DFT results

cubic La2O3 in Ia-3, interstitial Ti | DD-RSH-CAM | minimum Ti–O interatomic distance in charge state +4 1.78 Å | minimum Ti–O interatomic distance in charge state +3 1.91 Å | minimum Ti–O interatomic distance in charge state +2 2.05 Å | minimum Ti–O interatomic distance in charge state +1 2.34 Å | minimum Ti–O interatomic distance in charge state 0 2.21 Å